DFT results

Task: estimate the r2SCAN+rVV10 result for Al0.75Sc0.25N:Ga (8.33 cat%), layered hexagonal structure with the layers fixed flat (epitaxially strained to the (0001) plane of the wurtzite phase at +2% biaxial strain, single Al32Sc12Ga4N48 SQS).
Answer: effective coordination number of N 3.9 and mean bond length of N 1.935 Å

Task: estimate the HSE result for the Zn_Si–Cu_i center in Si (charge 0, spin 1/2, about Cs symmetry, nucleus: Cu with 1 Zn at 2.32 Å and 7 Si at 2.52 to 2.89 Å, part of the defect, 2.53 Å from the atom with the most spin).
Answer: net spin on the atom (in its Voronoi cell) 0.056 electrons, net s spin on the atom (in its PAW sphere) -0.003 electrons, net p spin on the atom (in its PAW sphere) 0.003 electrons and net d spin on the atom (in its PAW sphere) 0.049 electrons

Q: What does LDA give for polar orthorhombic (Pca21) HfO2 with Gd on 6.25% of the cation sites and compensating vacancies on 1.56% of the O sites ((001) film at -2% biaxial strain, one quasi-random Hf30Gd2O63 cell) (remark: not checked against measurements)?
A: The mean static permittivity (at fixed strain) is 20.4, the static permittivity normal to the film (at fixed strain) is 21.8, the mean optical permittivity is 5.13, the static permittivity along the long axis a (at fixed strain) is 17.9, the static permittivity along b (at fixed strain) is 21.4 and the static permittivity along the polar axis c (at fixed strain) is 21.8.

Task: estimate the CCSD(T)//ωB97X-D3(BJ) result for the removal of one hydrogen atom from an isolated V(O)H2 molecule to leave V(O)H (remark: not checked against measurements; some of this molecule's thresholds have a large triples correction).
Answer: bond dissociation energy at 0 K 2.56 eV

Q: What does r²SCAN give for P on Hf's site in monoclinic HfO2 (space group P21/c) (charge -1, atom: P with 3 O at 1.65 to 1.70 Å, part of the defect)?
A: The Bader charge of P (ground state) is 2.27 e.

Q: What does harmonic transition-state theory on RPBE//rev-vdW-DF2 give for the RuCl4 + Si → RuCl3 + SiCl reaction with all species adsorbed on Ru(0001) (remark: close to its periodic image, so may depend on the cell's size)?
A: The log10 of the forward rate constant in s⁻¹ (200 °C, per site at unit coverages) is 3.7, the log10 of the forward rate constant in s⁻¹ (300 °C, per site at unit coverages) is 5.5, the log10 of the forward rate constant in s⁻¹ (400 °C, per site at unit coverages) is 6.7 and the log10 of the backward rate constant in s⁻¹ (300 °C, per site at unit coverages) is 2.1.

Q: What does rev-vdW-DF2//r2SCAN+rVV10 give for the reaction OH* + BuCCH → C6H9* + H2O (BuCCH = 1-hexyne) on methylated amorphous SiO2 (a model of SiOCH), with 2.8 Si-CH3 and 1.4 OH per nm² (1.45 nm² cell) (remark: not checked against measurements; one patch of a glass that a learned potential made; the slab may have a lower form)?
A: The reaction energy (from the separated reactants to the adsorbed products) is 0.05 eV, the reaction energy (from the separated reactants to the separated products) is 0.25 eV and the desorption energy of the gaseous product is 0.20 eV.

Task: estimate the DD-PBE0 on HSE06 geometries result for the O_N–Va_N center in sinoite (Si2N2O) (charge +1, spin 1/2, about C1 symmetry, nucleus: Si with 1 O at 1.62 Å and 3 N at 1.71 to 1.73 Å, 3.0 Å from the atom with the most spin) (remark: this charge is never the stable one).
Answer: net spin on the atom (in its Voronoi cell) 0.007 electrons